Simulation summary

r²SCAN gives Hg3S2Se4Zn3 (001) [I-42d] a surface energy per unit area of 0.35 J/m².